Computed values

With WC, we obtain for the (10-10) face of MgCu3Zn2 (#194) (3.6 Å thin film) (remark: doubtful) a density of states within about 0.2 eV of the Fermi energy of 0.305 states/eV per atom.
Calculations on a neutral Pt vacancy in Co2Pt3Ni (P-3) (36-atom cell) with r2SCAN yield a density of states within about 0.4 eV of the Fermi energy of 0.907 states/eV per atom, a near-EF spin polarization of -59.46 %, a total spin magnetic moment of the cell of 34.4 Bohr magnetons and a max. atomic spin moment ms of 2.136 Bohr magnetons.
With HSE06, we obtain for the (100) surface of Ca3Ag2F8 (P2/m) (20.0 Å film) a mean NN distance of 2.272 angstrom, a vertical distance between the film's topmost and bottommost nuclei of 18.50 angstrom and a minimum atomic pair distance r_min of 2.234 angstrom.
With HSE06, we obtain for an isolated sheet of GeP a VBM depth below vacuum of 6.23 eV.
With r2SCAN, we obtain for Y5Pt4 (#12) a V/N of 24.1 Å³/atom.
With PET-MAD-S 1.6 (machine-learned potential), we obtain for neutral v_Mg (site 2 of 3) in SrMg5 (#123) (54-atom supercell, Mg-rich conditions) a formation energy of 0.76 eV.
Calculations on Pb2CdSn2S5 (#166) with r2SCAN yield a unit-cell parameter a of 4.114 angstrom, a c-axis lattice parameter of 50.17 angstrom, a volumetric mass density of 6.264 g/cm3, a mean NN distance of 2.885 angstrom and a minimum atomic pair distance r_min of 2.788 angstrom.
With HISS, we obtain for the (100) face of Fe2Ir (#12) (16.7 Å thin film) a work function φ of 4.12 eV.